{"compound": "CaZnGe", "space_group": "P-6m2", "method": "r²SCAN", "electrons per atom (filled shells, Zn 3d)": 10, "band centre from the Fermi level (filled shells, Zn 3d) [eV]": -7.65, "electrons per atom (filled shells, Ge 4s)": 1.7, "band centre from the Fermi level (filled shells, Ge 4s) [eV]": -8.60, "electrons per atom (filled shells, Ge 4p)": 4.3, "band centre from the Fermi level (filled shells, Ge 4p) [eV]": -2.26}
{"compound": "La2AuGaAl6", "space_group": "P4mm", "method": "r²SCAN", "electrons per atom (filled shells, La 5d)": 2.2, "band centre from the Fermi level (filled shells, La 5d) [eV]": -2.54, "electrons per atom (filled shells, La 4f)": 0.2, "band centre from the Fermi level (filled shells, La 4f) [eV]": -1.66, "electrons per atom (filled shells, Au 5d)": 9.5, "band centre from the Fermi level (filled shells, Au 5d) [eV]": -5.92}
{"compound": "AgGa5Sn", "space_group": "P4/mmm", "method": "r²SCAN", "electrons per atom (filled shells, Ag 4d)": 9.7, "band centre from the Fermi level (filled shells, Ag 4d) [eV]": -5.49, "electrons per atom (filled shells, Ga 4s)": 1.2, "band centre from the Fermi level (filled shells, Ga 4s) [eV]": -5.63, "electrons per atom (filled shells, Ga 4p)": 1.9, "band centre from the Fermi level (filled shells, Ga 4p) [eV]": -4.16}
{"compound": "Zr12AuAl3", "space_group": "P4/mmm", "method": "r²SCAN", "electrons per atom (filled shells, Zr 4d)": 3.1, "band centre from the Fermi level (filled shells, Zr 4d) [eV]": -1.48, "electrons per atom (filled shells, Au 5d)": 9.5, "band centre from the Fermi level (filled shells, Au 5d) [eV]": -4.86, "electrons per atom (filled shells, Al 3p)": 2.4, "band centre from the Fermi level (filled shells, Al 3p) [eV]": -2.21}
{"compound": "La3GaTe6", "space_group": "Cmc21", "method": "r2SCAN+rVV10", "electrons per atom (filled shells, Te 5s)": 1.7, "band centre from the valence band top (filled shells, Te 5s) [eV]": -10.30, "electrons per atom (filled shells, Te 5p)": 4.5, "band centre from the valence band top (filled shells, Te 5p) [eV]": -1.83}
{"compound": "Heusler Co2ZrAl", "method": "r²SCAN", "electrons per atom (filled shells, Co 3d)": 7.8, "band centre from the Fermi level (filled shells, Co 3d) [eV]": -2.23, "electrons per atom (filled shells, Zr 4d)": 3.3, "band centre from the Fermi level (filled shells, Zr 4d) [eV]": -2.75, "electrons per atom (filled shells, Al 3p)": 2.5, "band centre from the Fermi level (filled shells, Al 3p) [eV]": -3.22}
{"compound": "C18H14N2O4S", "space_group": "P-1", "method": "r2SCAN+rVV10", "electrons per atom (filled shells, N 2p)": 3.6, "band centre from the valence band top (filled shells, N 2p) [eV]": -4.14, "electrons per atom (filled shells, S 3p)": 3.9, "band centre from the valence band top (filled shells, S 3p) [eV]": -2.90}
{"compound": "Eu2Cd2As3", "space_group": "C2/m", "method": "r2SCAN+rVV10", "electrons per atom (filled shells, Eu 5d)": 1.6, "electrons per atom (filled shells, Eu 4f)": 6.9, "band centre from the Fermi level (filled shells, Eu 4f) [eV]": -0.41, "electrons per atom (filled shells, Cd 4d)": 10, "band centre from the Fermi level (filled shells, Cd 4d) [eV]": -9.74, "electrons per atom (filled shells, As 4s)": 1.6}